First-principles data

When the (11-20) surface plane of ordered Ba0.75Sr0.25 (P-6m2) (film 4.3 angstroms in thickness) is calculated with HSE06, the computed bandgap is 0.00 eV.

We ran HSE06+D3(BJ) on Ta2CS2 (C2/m) and found that its computed bandgap is 0.00 eV.

We ran PBEsol on a film with its surfaces parallel to the (10-10) planes of CrPdP (≈11 Å thick, Cr → W substitution at the outermost Cr sites) and found that its computed bandgap is 0.00 eV.

When the (11-20) surface plane of GaAlSe3 (R3c) (film 6.4 angstroms in thickness) is calculated with GW (G₀W₀@r2SCAN) (remark: doubtful: the cells may differ in a second way, such as a distortion that only some of them made, so their differences needn't come from the stated change), the computed bandgap is 2.36 eV.

We ran vdW-DF-cx on KBr2 (C2/m) and found that its computed bandgap is 2.12 eV.

When Hf2FeN2 (I4/mmm) is calculated with HSE06, the computed bandgap is 0.00 eV.

We ran GW (G₀W₀@r2SCAN) on Mg3SeTe2 (Cm) and found that its computed bandgap is 3.75 eV.

When the (010) surface plane of ordered CdS0.75Se0.25 (C2/m) (film 9.6 angstroms in thickness) is calculated with HSE06 (remark: doubtful), the computed bandgap is 0.21 eV.

We ran PBEsol on the (10-10) surface plane of Ba3MnSb2O6 (P-3m1) (film 5.0 angstroms in thickness) and found that its computed bandgap is 0.00 eV.

We ran r2SCAN on an atomically thin sheet of Sc2SbAsSTe5 and found that its computed bandgap is 0.42 eV.

We ran HSE06 on Hf2V2C3 (C2/m) and found that its computed bandgap is 0.00 eV.

When La4Ir2Rh (C2/m) is calculated with HSE12s, the computed bandgap is 0.00 eV.

We ran HSE06 on Mg8NiPd5Cu2 (P2/m) and found that its computed bandgap is 0.00 eV.

We ran PBEsol on ordered Cd0.6Zn0.4S (Cm) and found that its computed bandgap is 1.28 eV.

When the (010) surface plane of Ti2W (P2_1/m) (film 11.2 angstroms in thickness) is calculated with HSE06, the computed bandgap is 0.00 eV.

When Mo2Fe (Fmmm) is calculated with vdW-DF, the computed bandgap is 0.00 eV.